Simulation summary

CuGaSTe in I212121 was studied in HSE06 hybrid DFT, where its computed band gap equals 1.32 eV. PbCdSn2Se4 in P2/m (+1.5% [100] uniaxial strain, lateral dimensions fixed) was studied in r2SCAN meta-GGA, where its computed band gap equals 0.00 eV.